Calculated properties

Compound	Space group	Method	Density [g/cm³]	Energy above competing phases [meV/atom]
K2Cu3SnO6	P-3m1	r2SCAN+U+rVV10	4.52	38